{"compound": "HfO2 on (0001)-oriented GaN", "system": "O atom (bonded to 1 Ga at 1.90 Å and 3 Hf at 2.10 to 2.49 Å; 0.9 Å into the amorphous HfO2 from the interface at the Ga face (0001) of GaN) in a stack", "method": "DFT-HSE06", "remark": "one small model of the interface", "IAO partial charge on O in the ground state [e]": -0.79}
{"compound": "bare W(110)", "system": "reaction HfCp(NMe2)3 → Hf(C5H5)(NMe2)2* + NMe2* (HfCp(NMe2)3 = (cyclopentadienyl)tris(dimethylamido)hafnium) at a full inhibitor layer of benzaldehyde (bound by benzaldehyde → C7H5O* + ½ H2; 2.0 per nm²), 1.48 nm² cell, gas at 10 Pa", "method": "transition-state theory on r²SCAN+rVV10", "remark": "not checked against measurements; from a constrained structure, not a true saddle; the inhibitors move aside, over an unknown barrier; with estimated vibrations", "log10(ν / s⁻¹) of the reaction out of the adsorbed state at 250 °C": 8.2, "log10 of the rate constant from the adsorbed state in s⁻¹ at 250 °C": -22.9}